formula	symmetry	case	theory	result
PbSi3C2Ge2	Pm, No. 6	-	GFN1-xTB (tight binding)	atomic volume 17.9 Å³/atom
K6CO	P-6m2, No. 187	-	MACE-MPA-0 (machine-learned potential)	atomic volume 31.3 Å³/atom
SiO2	P6222	+1.5% biaxial strain in the (10-10) plane	PBE+D3(BJ)	strain energy Es 3.781 meV/atom; average in-plane stress (tensile positive) 3.072 GPa
InGaN2	P-4m2	+1% biaxial strain in the (001) plane, other dimensions held	LDA	strain energy Es 2.906 meV/atom; average in-plane stress (tensile positive) 3.465 GPa
In3AlNSb3	Pmm2, No. 25	-	PBE	calculated density 5.418 g/cm³; avg. NN distance rNN 2.585 Å; unit-cell edge length a 4.302 Å; unit-cell parameter b 4.356 Å; unit-cell edge length c 12.28 Å; average N-site bond length (4 nearest neighbors) 2.366 Å
Sn2SiGe3	P3m1	-1% biaxial strain in the (0001) plane	PBEsol	theoretical energy band gap 0.00 eV
Na3As-type Na3Sb	-	+1.5% biaxial strain in (0001), no Poisson relaxation	WC	softest optical mode frequency at q = 0 (negative if unstable) 47.26 cm-1
NbMoS3Se	-	sheet, -0.75% uniaxial strain along a shortest lattice vector	MACE-MPA-0 (machine-learned potential)	strain energy Es 0.542 meV/atom; uniaxial stress (tension positive) -0.731 N/m